Calculated properties

With r2SCAN+rVV10 on rev-vdW-DF2 geometries, we obtain for an ordered monolayer of the thiol C12H10S (R-SH → RS* + H*, R = biphenyl-4-yl, H* on a surface anion) on bare α-Al2O3(0001) (3.41 molecules per nm², 2 per cell) (remark: not checked against measurements) an average reaction energy per adsorbate (uncoated surface and gas as reference, negative = favourable) of -2.08 eV.
Calculations on a Ga atom (neighbours O at 1.88, 1.90, 1.98 and 2.01 Å; H at 1.67 Å; nearest metal Ga at 2.95 Å; 1.67 Å from the defect) at an O vacancy holding one H (charge -1; as H on metal; the missing O was bonded to 1 In and 3 Ga; nearest metals Ga at 1.5 Å, Ga at 2.1 Å, Ga at 2.1 Å, In at 2.3 Å and In at 3.5 Å) in amorphous In-Ga oxide (In:Ga = 1:5) with HSE06 on r2SCAN geometries (remark: such values missed their lab check; a learned potential made the glass; metals trap two of the electrons, and in HSE06 such forms are almost never as stable as charge +1) yield a gallium-71 quadrupolar coupling C_Q of 17.3 MHz and an asymmetry η_Q of the quadrupole coupling tensor of 0.22.
Calculations on the reaction ethanedithiol → C2H5S2* + H* (by S-H scission, opening one of the surface's Si-N bonds; ethanedithiol = 1,2-ethanedithiol) on amorphous Si3N4 with 4.3 NH2 and 4.3 NH per nm² (1.16 nm² cell, gas at 10 Pa) with transition-state theory on optB88-vdW//r2SCAN+rVV10 (remark: r2SCAN+rVV10 missed its lab check on sticking probabilities; a lower path may exist; its edge-sharing tetrahedra may be unusually reactive; one patch of a glass that a learned potential made; the slab has a lower form; with estimated vibrations) yield a base-10 logarithm of the unimolecular rate constant from the adsorbed state in s⁻¹ at 250 °C of 5.3.
Calculations on Ge [Fd-3m] (stretched along [211], otherwise unconstrained) with r2SCAN yield a minimum eigenvalue of the acoustic tensor at 17.5% tensile strain of 12.3 GPa.
With r2SCAN with a full core hole, we obtain for an O atom (neighbours Ga at 1.83 Å (which has 4 O), Zn at 1.94 Å (4 O), Zn at 1.94 Å (5 O)) in amorphous In-Ga-Zn oxide (In:Ga:Zn = 1:1:2) (defect-free, quenched sample 4, 1 eV broadening, energy scale calibrated to ZnO's measured peak) (remark: not checked against measurements; a learned potential made the glass) an O K-edge XANES peak height (absolute cross section, peak 1 of 3) of 1.01 Mb, an O K-edge XAS peak cross-section (peak 2 of 3) of 1.02 Mb and a peak absorption cross section σ_peak at the oxygen K edge (3rd peak out of 3) of 0.81 Mb.
Calculations on a surface Ru atom (bonded to 9 Ru, and to Br of the adsorbate; level with the adsorbate-free surface's top heavy atom; one of 4 alike) beside intact adsorbed TiBr4 on pristine Ru(0001) (adsorbed at a surface density of 0.99 × 10¹⁴ per cm²) with RPBE ΔSCF on r2SCAN+rVV10 geometries (remark: its lab check passed, but had no case like this; partly dissociated, with a bond stretched by over 18%) yield a BE(Ru 3d5/2) relative to the Fermi edge with single-line experimental calibration of 279.65 eV and a Ru 3d5/2 CLS relative to the substrate component of -0.35 eV.
Calculations on the gas-phase reaction CoCp(chd) → CoCp + chd (chd: 1,3-cyclohexadiene) with a collision-limit estimate on ωB97M(2)//PBE0-D3(BJ) (remark: not checked against measurements; far from the other functionals) yield a log₁₀ of the upper-bound high-pressure-limit rate coefficient in s⁻¹ at 200 °C of -26.9, a log₁₀ of the upper-bound high-pressure-limit rate coefficient in s⁻¹ at 300 °C of -18.7 and a log₁₀ of the upper-bound high-pressure-limit rate coefficient in s⁻¹ at 400 °C of -13.0.
With ωB97X-D3(BJ), we obtain for gaseous FeI2⁺ (sextet, cation of: iron diiodide) (remark: a ground state's spin is unsure) a distance from central Fe to ligand I of 2.368 Å and a bond angle ∠(I–Fe–I) of 137 deg.
Calculations on an F atom (bonded to 3 Hf of the surface) of reacted ClF3 (split into ClF (on O) and 2 × F (on Hf)) on bare m-HfO2(-111) surface (adsorbed at a surface density of 0.76 × 10¹⁴ per cm²) with r2SCAN on r2SCAN+rVV10 geometries (remark: other products may be lower) yield an atoms-in-molecules (AIM) charge on F in the ground state of -0.80 e, a Bader atomic charge q(F) in the core-hole final state, hole charge counted of -0.05 e and a Bader electron gain ΔN of the adsorbate in response to core ionization (overestimates the transferred charge) of 0.19.
With ωB97M-V//ωB97X-D3(BJ), we obtain for gaseous Ir(OAc)2 (name: bis(acetato)iridium) an energy change on structural relaxation of the cation after vertical ionization of -0.18 eV and an E(anion, optimized) − E(anion, neutral geometry) of -0.14 eV.
Calculations on the gas-phase abstraction Al(CH3CH(CH3)O)(CH3)2 + OH → Al(CH3CH(CH2)O)(CH3)2 + H2O with ωB97M-V//ωB97X-D3(BJ) (remark: this method missed its lab check on activation energies; the saddle lies below the separated products) yield an enthalpy of activation at 298 K (doublet pathway, from separated reactants) of -72.9 kJ/mol.
With PBEsol, we obtain for anatase TiO2 co-doped with 2 Al and 1 Mo on Ti sites per 16 formula units (stress-free P-4m2 cell, most stable atomic arrangement found, axes from the ideal anatase lattice (a ≤ b), evaluated for a single domain at 0 K with strain clamped) (remark: the same calculation in r2SCAN+rVV10 missed its lab check) an average static permittivity ⟨ε_s⟩ of 40.4, an ε_a(0) of 47.3, a static dielectric tensor component ε_bb of 47.3 and an ε_c(0) of 26.8.
Calculations on the splitting of a free CdCl2 molecule into neutral CdCl and Cl fragments with B2GP-PLYP-D3(BJ)//ωB97X-D3(BJ) (remark: not checked against measurements) yield a ΔE_diss(0 K) of 3.80 eV.
Calculations on the initial uptake of bis(cyclopentadienyl)ruthenium after the inhibitor acetylacetone (enol) (100 Pa; a full layer wherever it stays) on bare Cu(111) versus methylated amorphous SiO2 (a model of SiOCH), with 2.8 Si-CH3 and 1.4 OH per nm² (precursor at 10 Pa) with transition-state theory on optB88-vdW//r2SCAN+rVV10 (no better than guessing on published processes) (remark: r2SCAN+rVV10 missed its lab check on sticking probabilities; first steps on ideal surfaces, not a film's selectivity; one patch of a glass that a learned potential made; the slab may have a lower form; this approach missed its lab check on selectivity; uptake on Cu(111) is rough; uptake on SiOCH may be too low) yield a log10 of the ratio of the uptake rate on Cu(111) to that on SiOCH at 150 °C of 11.2, a log10 of the ratio of the uptake rate on Cu(111) to that on SiOCH at 250 °C of 8.3 and a log10 of the ratio of the uptake rate on Cu(111) to that on SiOCH at 350 °C of 6.5.
Calculations on the dissociative (e,2e) reaction of gas-phase GeH2(CF3) leading to neutral GeH(CF3) and the H⁺ ion with CCSD(T)//ωB97X-D3(BJ) (remark: not checked against measurements) yield a reaction threshold energy from thermochemistry at 0 K of 15.91 eV.
With r2SCAN, we obtain for a lattice vacancy paired with a substitutional In dopant in diamond cubic Si [Fd-3m] (most stable geometry for each charge state) (remark: the spin is unsure) an algebraically smallest eigenvalue of P_ij, the elastic dipole tensor, in the -1 charge state with E_F at the valence-band edge (positive if the crystal expands) of -18.3 eV, a middle principal elastic dipole moment at charge -1, Fermi level at VBM (sign convention: positive expands the crystal) of -1.2 eV and an elastic dipole tensor, max. principal value (q = -1, E_F at VBM, > 0 for expansion) of -1.2 eV.
Calculations on the gas-phase dissociative electron attachment e⁻ + TiCl2(NH2)2 → TiCl2(NH2)⁻ + NH2 with ωB97M-V//ωB97X-D3(BJ) (remark: not checked against measurements; unsure, as CCSD(T) disagrees) yield a reaction threshold energy from thermochemistry at 0 K of 1.95 eV.
With r2SCAN, we obtain for tetragonal ZrO2:Sn (P42/nmc, Sn at 37.5% of cations) (0 GPa, Zr20Sn12O64 quasirandom supercell, single configuration) (remark: not checked against measurements) a pseudocubic lattice parameter, shortest axis of 5.082 Å, an intermediate pseudo-cubic cell parameter of 5.087 Å and a longest pseudocubic lattice constant of 5.389 Å.
Calculations on a freestanding (001)-oriented ZrO2 thin film 6 cation layers thick, cut from the ferroelectric orthorhombic Pca2_1 phase (polar axis c, each 1 by 2 cell of 53 Å² takes up 2 OH⁻ on the positive face and as many H⁺ on the negative, and has 1 O vacancy plus mid-film doping with 1 Sr for Zr) with PBEsol on r2SCAN+rVV10 geometries (remark: not checked against measurements; sensitive to the arrangement of H; its sign can depend on which middle layer the dopants took) yield a change in vacuum-level offset upon doping (positive-polarization face minus negative-polarization face) of -1.33 eV.
Calculations on the reaction O-Mo(NtBu)2(NMe2)* + H2O → O-Mo(NtBu)2(OH)* + HNMe2 (co-reactant's ligand exchange; following O-H* + Mo(NtBu)2(NMe2)2 → O-Mo(NtBu)2(NMe2)* + HNMe2; the grafted Mo is bonded to one O of the surface) on hydroxylated α-cristobalite SiO2(101) with 4.9 single silanols per nm² (periodic surface cell, 1.63 nm²) with r2SCAN+rVV10 yield a TS distance between the Mo and O atoms that become bonded of 2.60 Å, a TS distance between the H and O atoms that become bonded of 1.57 Å, a TS distance between the H and N atoms that become bonded of 1.33 Å, a TS bond length of the shorter of the two O–H bonds that are cleaved of 1.01 Å, a TS bond length of the longer of the two O–H bonds that are cleaved of 1.17 Å and a transition-state interatomic distance of the Mo–N bond broken in the reaction of 2.09 Å.
Calculations on the reaction N-H* + ZrCp(NMe2)3 → N-Zr(C5H5)(NMe2)2* + HNMe2 (first ligand exchange) on AlN (10-10) surface, NH2:Al = 1:1 and H:N = 1:1 in the top layer, NH2 on Al and H on N (periodic surface cell, 0.93 nm²) with ωB97M-V//r2SCAN+rVV10 (remark: r2SCAN+rVV10 missed its lab check on barriers; includes a rearrangement after desorption) yield an overall barrier height, largest energy difference between any state and a later, higher one, counting desorption of 0.99 eV.
Calculations on a shorted capacitor of polar (Pca21) Hf0.5Zr0.5O2 (001) between W(110) electrodes (6 cation planes thick, ordered alloy, bcc W strained to fit the film, abrupt single-domain model, polarization counted from cubic fluorite) with r2SCAN+rVV10 (remark: not checked against measurements; the film is so thin that its interfaces distort its middle) yield an E_z in the film (+z along the out-of-plane polarization) of 2.0 MV/cm.
With LDA, we obtain for Sr-substituted polar orthorhombic Hf0.5Zr0.5O2 with Sr on 3.12% of cation sites and 1.56% of the O sites vacant to compensate it (film orientation (001), biaxial strain -1%, alloy model: one Zr16Hf15SrO63 SQS, domain state: single, tensor axes: 1 = long axis, 3 = P direction from the fluorite reference) (remark: not checked against measurements) a C44 of 89 GPa, a C55 of 93 GPa and a C66 of 129 GPa.
Calculations on an O atom (bonded to 1 In and 3 Zn; 3.25 Å from the defect) at interstitial H (charge +1; as a hydroxyl; nearest metals Zn at 2.2 Å, Zn at 2.3 Å, In at 2.7 Å, In at 2.8 Å and Zn at 2.9 Å) in non-crystalline In-Zn oxide of metal composition In:Zn = 1:3 with r2SCAN (remark: not checked against measurements; a learned potential made the glass; without the cell's charged background, about 0.2 eV higher per unit of positive charge; with the core hole its sign may differ) yield an O 1s binding energy shift without final-state effects, relative to the O average in the defect-free film of 0.41 eV and a defect-induced initial-state shift in the O 1s binding energy of the same atom of 0.02 eV.